First-principles data

LDA predicts that the (001) surface of diamond-cubic Ge (Fd-3m) (13.0 Å film, hydrogen-capped) has an EA of 4.3 eV.
PBEsol predicts that the (001) surface of MgTa2O6 (P42/mnm) (13.8 Å film) has an EA of 4.8 eV.
r²SCAN predicts that the (110) surface of chalcopyrite MgSiP2 (I-42d) (12.2 Å film) has an EA of 4.2 eV.
r²SCAN predicts that a (100) slab of orthorhombic AlGa2As3 (Imm2, #44) (slab thickness = 10.0 Å) has an EA of 4.2 eV.
PBEsol gives a (101) slab of tetragonal thallium gallium ditelluride (I4/mcm, #140) (slab thickness = 5.3 Å) an EA of 4.2 eV.
PBE predicts that a (100) slab of orthorhombic AuRbO2 (Cmcm, #63) (slab thickness = 11.8 Å) has an EA of 2.7 eV.
rVV10 predicts that a (010) slab of orthorhombic InScYN3 (Imm2, #44) (slab thickness = 9.5 Å) has an EA of 2.9 eV.
PBE gives a (010) slab of orthorhombic Zn2MgSe3 (Imm2, #44) (slab thickness = 18.3 Å) an EA of 4.1 eV.
PBE gives a (0001) slab of hexagonal lanthanum sesquioxide (slab thickness = 18.1 Å) an EA of 1.4 eV. When La2O3 (P-3m1) is measured, the electron affinity is 1.9 eV.
r²SCAN predicts that a (110) slab of monoclinic indium(II) telluride (C2/m, #12) (slab thickness = 16.6 Å) has an EA of 5.0 eV.
PBE gives a (110) slab of zircon (ZrSiO4) (slab thickness = 7.0 Å) an EA of 3.5 eV.
PBEsol gives a (11-20) slab of trigonal InGa2As2Bi (P3m1, #156) (slab thickness = 8.6 Å) an EA of 3.9 eV.
LAK predicts that a (010) slab of orthorhombic AlInScN3 (Imm2, #44) (slab thickness = 8.9 Å) has an EA of 2.4 eV.
PBE+D3(BJ) gives a sheet of Sb4Se3Te3 (Pmn21) (1 layer) an EA of 4.1 eV.
PBEsol gives a (001) slab of orthorhombic Zr2N2O (Pnma, #62) (slab thickness = 4.2 Å) an EA of 3.3 eV.
HSEsol gives a (010) slab of brookite titanium(IV) oxide (slab thickness = 4.6 Å) an EA of 4.4 eV. Measurements on TiO2 (rutile, P42/mnm) find an electron affinity of 4 eV (single crystal, derived from Au barrier height, assuming effective mass 9 m0, Au Schottky barrier).